Computed values

[EAM (force field)] WMo₆ (Fmmm): frequency of the lowest Γ-point optical mode (negative values denote imaginary frequencies) = 62.33 cm-1
[DFT (PBEsol)] GaAlAsSb (P3m1): frequency of the lowest Γ-point optical mode (negative values denote imaginary frequencies) = 45.54 cm-1
[DFT (PBEsol)] NiZnSn₂ (P3̄m1), at 5 GPa: frequency of the lowest Γ-point optical mode (negative values denote imaginary frequencies) = 135.1 cm-1
[PBEsol+D3(BJ)] NaSr2SiI (P4mm), +2% uniaxial strain along [001]: frequency of the lowest Γ-point optical mode (negative values denote imaginary frequencies) = 39.54 cm-1
[PET-MAD-S 1.6 (machine-learned potential)] PtHg₃Se₃Te (P4/mmm): frequency of the lowest Γ-point optical mode (negative values denote imaginary frequencies) = -85.44 cm-1
[SevenNet-0 (machine-learned potential)] Pb2ZrTiO6 (Fm-3m): frequency of the lowest Γ-point optical mode (negative values denote imaginary frequencies) = -147.5 cm-1
[DFT (PBEsol)] ReSeTe, two-dimensional crystal: frequency of the lowest Γ-point optical mode (negative values denote imaginary frequencies) = 133.6 cm-1
[PET-MAD-S 1.6 (machine-learned potential)] CdHgS₂ (P3m1): frequency of the lowest Γ-point optical mode (negative values denote imaginary frequencies) = 29.26 cm-1